We ran rev-vdW-DF2 on the CH3CH2OH adsorbate on Ir(111) and found that its shortest O-Ir distance (adsorbate O, surface Ir) is 2.26 Å, its d_max(C-H) within the adsorbate is 1.11 Å, its r(C–C) within the adsorbate is 1.51 Å, its intra-adsorbate C–O bond length is 1.47 Å and its intra-adsorbate O–H bond length is 0.98 Å.